First-principles data

DFT (PBEsol) gives CsInS2 [I4/mcm] a bulk modulus of 24 GPa. DFT (PBEsol) predicts that tetragonal Ca2MoInN [P4/mmm, tetragonal] has a bulk modulus of 80 GPa.